Calculations on Cr2InB [No. 194] with hybrid DFT (HSE06) yield a net spin moment of 1.20 μB/atom.

Calculations on TaNiCo4 [No. 216] with DFT (PBEsol) yield a net spin moment of 0.64 μB/atom.

Calculations on FeCoSi2 [No. 123] with DFT (LDA) yield a net spin moment of 0.16 μB/atom.

Calculations on FeNbF6 [No. 225] (+1% (001) biaxial strain, out-of-plane dimension fixed) with DFT (PBEsol) yield a net spin moment of 0.38 μB/atom.

Calculations on CuFePtNi3 [P4mm] with DFT (r2SCAN) yield a net spin moment of 0.91 μB/atom.

Calculations on AgCuF6 [No. 149] with LDA+U yield a net spin moment of 0.00 μB/atom.

Calculations on NaCeSe2 [No. 166] with DFT (LDA) yield a net spin moment of 0.25 μB/atom.

With DFT (LDA), we obtain for VSnS2Se2 [P-3m1] a net spin moment of 0.16 μB/atom.